According to harmonic transition-state theory on RPBE//rev-vdW-DF2, Al(CH2CHCH2)(CH3)(ads) → Al(CH2CHCH2)(ads) + CH3(ads) on Ni2Al3(10-11) with Al termination (remark: the barrier may be too low, as DFT didn't follow the whole path) has a log10 of the forward rate constant in s⁻¹ (200 °C) of 4.5, a log10 of the forward rate constant in s⁻¹ (300 °C) of 5.8, a log10 of the forward rate constant in s⁻¹ (400 °C) of 6.8 and a log10 of the backward rate constant in s⁻¹ (300 °C, per site at unit coverages) of 3.3.
At the harmonic transition-state theory on RPBE//rev-vdW-DF2 level, the reaction CH3OH* → CH3O* + H* on Ru(10-15) precovered with 1.2 dmpd per nm² (1.69 nm² cell, dmpd: 2,4-dimethylpentadienyl) shows a log10 of the forward rate constant in s⁻¹ (200 °C) of 8.2, a log10 of the forward rate constant in s⁻¹ (300 °C) of 9.1, a log10 of the forward rate constant in s⁻¹ (400 °C) of 9.7 and a log10 of the backward rate constant in s⁻¹ (300 °C, per site at unit coverages) of 2.4.
At the harmonic transition-state theory on rev-vdW-DF2 level, the formation of MoP(PF3)* and NH3* from Mo(NH3)P(PF3)* on the Mo/N-terminated (001) facet of β-phase Mo2N (remark: this method missed its lab check on barriers) shows a log10 of the forward rate constant in s⁻¹ (200 °C) of 6.4, a log10 of the forward rate constant in s⁻¹ (300 °C) of 7.7 and a log10 of the forward rate constant in s⁻¹ (400 °C) of 8.6.
According to harmonic transition-state theory on rev-vdW-DF2, the reaction Mo(CH2CHCH2)Cp(CO)2* + O* → Mo(cyclo[CCHCHCHCH])(CH2CHCH2)(CO)2* + OH* on Mo(111) (remark: this method missed its lab check on barriers) has a log10 of the forward rate constant in s⁻¹ (200 °C, per site at unit coverages) of 6.4, a log10 of the forward rate constant in s⁻¹ (300 °C, per site at unit coverages) of 7.6, a log10 of the forward rate constant in s⁻¹ (400 °C, per site at unit coverages) of 8.4 and a log10 of the backward rate constant in s⁻¹ (300 °C, per site at unit coverages) of 11.3.